First-principles data

1. trimethylchlorosilane (TMCS) on a bare (10$\bar{1}$0)-oriented AlN substrate, molecularly adsorbed at 1.08 per nm²: rev-vdW-DF2//r2SCAN+rVV10 (remark: not checked against measurements; at best metastable, as a reacted form is lower in r2SCAN+rVV10) adsorption energy (negative if bound) -0.96 eV
2. GeH4 adsorbed on α-cristobalite SiO2(101) with 4.9 Si-CH3 per nm², coverage 0.61 per nm², intact: HSE06-D3//r2SCAN+rVV10 (remark: not checked against measurements) adsorption energy (negative if bound) -0.23 eV